## Fe$_5$Pt$_2$PdNi$_2$ (P4/mmm), under biaxial strain of -1.2% in the (100) plane
PBEsol results
magnetization M: 1.60 Bohr magnetons per atom

## Pd4MnNi4 (I4/mmm)
PBEsol results
magnetization M: 0.80 Bohr magnetons per atom